GdPdPb (P-62m), (11-21) surface by r2SCAN → surface energy 0.91 J/m2
CuHg3Cd8Te12 (P1) by r2SCAN+rVV10 → volume 33.6 Å³/atom